Calculated properties

* CaZn2Si2 (calcium zinc silicide) in I4/mmm, No. 139, (100) facet, 6.3 Å film: DFT-LDA (remark: doubtful: it includes the strain energy of another functional's geometry) surface energy σ 1.09 J m-2